crystal; symmetry; case; method; result
hexagonal V₄CP₂; P-62m; -; DFT-r2SCAN; formation enthalpy -0.85 eV/atom
rhombohedral Hf₂Ta₄W₇; R-3m; -; BEEF-vdW; magnetization M 0.00 μ_B/atom
trigonal Zr₄VMn₆Si; P-3m1; -; DFT-r2SCAN; magnetization M 0.98 μ_B/atom
monoclinic Li₂FeP₄O₁₂; C2; element: Li; DFT-HSE06; "average binding energy per Li atom 5.01 eV; average voltage for full Li extraction 5.01 V; volume expansion on Li insertion, relative to the empty host 5.5 %; E_hull of the fully Li-depleted phase (that phase excluded from the hull) 134 meV atom⁻¹; computed energy gap Eg of the framework with all Li atoms removed 2.45 eV"
orthorhombic Zr₄O (221); Cmce; -; DFT-r2SCAN; workfunction 3.64 eV
hexagonal WBe₂C₂; P6₃/mmc; -; DFT-r2SCAN; "mass density 9.29 g/cm3; decomposition energy ΔEd (compound minus competing phases) 28 meV atom⁻¹; cohesive energy per atom 6.37 eV/atom"
monoclinic Fe₂(O₂)(P₂O₇); C2/c; -; r²SCAN+U; magnetization M 0.00 μ_B/atom
hexagonal NbVSe₂; P6₃/mmc; -; r²SCAN+rVV10; magnetization M 0.00 μ_B/atom